Simulation summary

## Pm-3m TmAu(110) on Cmcm ScGe(001), fit 2
r2SCAN+rVV10 results
work of separation: 2.30 J m⁻²
minimum interfacial distance: 2.73 angstrom
contact potential V_c: -0.0820 eV

## R-3m RbLaS2(10-14) on F-43m ZrCoBi(110)
r2SCAN+rVV10 with HSE06 band edges results
valence-band edge of RbLaS2 above that of ZrCoBi: -2.09 eV
conduction-band edge of RbLaS2 above that of ZrCoBi: 0.0396 eV